1. wz-AlN:Mg,Ta with 25% Mg and 12.5% Ta as percentages of all cation sites, (0001) film, εxx = εyy = 0%, single SQS cell (Al30Mg12Ta6N48), lowest unconstrained switching pathway found, 48 f.u. switched: r2SCAN+rVV10 volume per cation site (at the transition state) 22.93 Å³, c/a ratio (at the transition state) 1.590, calculated band gap (at the transition state) 2.0 eV